First-principles data

Crystal & Symmetry & Theory & Result \\
\hline
NaScW2O8 & P2 & DFT (r2SCAN) & formation energy -2.68 eV atom⁻¹ \\
Ce₃Sc₂Zr₂Cu₃ & P4/mmm & DFT (PBE) & computed energy band gap 0.00 eV \\
NaTl₂TaS₄ & Ama2 & DFT (PBE) & formation energy -0.84 eV atom⁻¹ \\
Li₅BrCl₄ & I4/m & DFT (PBE) & net spin moment 0.00 μ_B/atom \\